We ran phonons alone in r²SCAN, at 300 K on Mn5Si3-type Zr5Si3 in P63/mcm and found that its 300 K mean free path of conduction electrons is 6.99 nm and its phonon-limited electrical resistivity at 300 K (r2SCAN, including any spin-orbit correction) is 38.58 μΩ·cm.